Simulation summary

We ran DFT (r2SCAN) on the Y_{Al}–C_{N} center in w-AlN (net charge +3 e) and found that its Bader charge of N (one atom 3.0 Å from the defect's centre) is -2.37 e, its Bader charge of N (mean over 2 atoms 3.1 Å from the defect's centre) is -2.26 e, its Bader charge of N (one atom 3.3 Å from the defect's centre) is -2.39 e, its Bader charge of N (mean over 2 atoms 3.4 Å from the defect's centre) is -2.38 e, its Bader charge of Al (one atom 3.4 Å from the defect's centre) is 2.40 e and its Bader charge of N (one atom 3.5 Å from the defect's centre) is -2.37 e.
When a surface N atom (bonded to 3 Si, and to Zr of the adsorbate; 0.3 Å below the adsorbate-free surface's top heavy atom) beside reacted ZrCl4 (split into Cl2Zr (on N and Si) and 2 × Cl (on Si)) on bare (10-10)-oriented β-Si₃N₄ surface (coverage = 0.76/nm2) is calculated with r2SCAN on r2SCAN+rVV10 geometries (remark: other products may be lower), the Bader charge of N (ground state) is -2.29 e and the Bader charge of N (with the core hole, counting its charge) is -1.73 e.
We ran r2SCAN on r2SCAN+rVV10 geometries on an N atom (in C10H24N3W; bonded to C and W; accepting an H bond from O; one of 2 alike) of the adsorbed product of the step O-H* + W(NtBu)2(NMe2)2 → O-W(NtBu)2(NMe2)* + HNMe2 on α-Al₂O₃ (0001) (hydroxylated, bridging OH: 15.3 nm⁻²) (coverage = 0.73/nm2) (remark: the product may have lower forms) and found that its Bader charge of N (ground state) is -1.22 e, its Bader charge of N (with the core hole, counting its charge) is -1.13 e, its adsorbate's gain of Bader electrons with the core hole (which overstates the charge transfer) is 0.21 and its range of the initial-state N 1s shifts over the like atoms (highest less lowest) is 0.20 eV.
We ran DFT (r2SCAN) on the Gaᵢ–Ca_{Ga} center in wurtzite GaN (P6₃mc, No. 186) (net charge 0 e) and found that its Bader charge of N (one atom 4.6 Å from the defect's centre) is -1.61 e.
We ran r2SCAN on r2SCAN+rVV10 geometries on an N atom (in C6H18N3Sn; bonded to 2 C and Sn) of the adsorbed product of the step Sn(NMe2)4 → Sn(NMe2)3* + NMe2* on clean wurtzite ZnO(10-10) (coverage = 0.75/nm2) (remark: the product may have lower forms) and found that its Bader charge of N (ground state) is -1.28 e, its Bader charge of N (with the core hole, counting its charge) is -1.20 e and its adsorbate's gain of Bader electrons with the core hole (which overstates the charge transfer) is 0.25.
We ran DFT (r2SCAN) on the Hᵢ–C_{N} center in hexagonal BN (at the measured lattice, charge 0, atom: N with 3 B at 1.44 to 1.45 Å, 2.5 Å from the defect) and found that its Bader charge of N (ground state) is -2.22 e and its change in the Bader charge of N (from the perfect crystal) is 0.00 e.
We ran r2SCAN on r2SCAN+rVV10 geometries on an N atom (bonded to 2 C and Al) of intact adsorbed Al(NMe2)3 on (111)-oriented CoSi₂ with a bare surface ending in the atomic planes Si, Co, Si (coverage = 0.91/nm2) (remark: the hole is probably overscreened in this small cell) and found that its Bader charge of N (with the core hole, counting its charge) is -1.28 e and its adsorbate's gain of Bader electrons with the core hole (which overstates the charge transfer) is 0.47.
When the Nᵢ defect in NbC (Fm-3m, No. 225) (other low-energy position, N in place of a host C pushed off-site, N neighbors Nb ×6 and C ×1, N offset 0.21 Å from the nearest regular C lattice site) is calculated with DFT (r2SCAN), the Bader charge of N is -1.65 e and the Bader volume of N is 11.1 Å³.
We ran r2SCAN on r2SCAN+rVV10 geometries on an N atom (in C8H20N2Si; bonded to H, C and Si, and to Ir of the surface) of reacted SiH2(NHtBu)2 (split into C8H20N2Si (on Ir) and 2 × H (on Ir)) on bare Ir(111) slab (coverage = 0.63/nm2) (remark: other products may be lower) and found that its Bader charge of N (ground state) is -1.41 e, its Bader charge of N (with the core hole, counting its charge) is -1.34 e and its adsorbate's gain of Bader electrons with the core hole (which overstates the charge transfer) is 0.72.
When an N atom (bonded to 3 C and Al) of intact adsorbed AlH3(NMe3) on bare Ru(0001) slab (coverage = 0.99/nm2) is calculated with r2SCAN on r2SCAN+rVV10 geometries, the Bader charge of N (ground state) is -1.30 e.
When a surface N atom (bonded to 2 H and 3 Ti; donating 2 H bonds to N; 0.2 Å above the adsorbate-free surface's top heavy atom) beside adsorbed atomic H on fully NH-covered TiN(111), with NH on the N sites that continue the bulk lattice (coverage = 1.08/nm2) is calculated with r2SCAN on r2SCAN+rVV10 geometries (remark: an idealized termination), the Bader charge of N (ground state) is -1.47 e.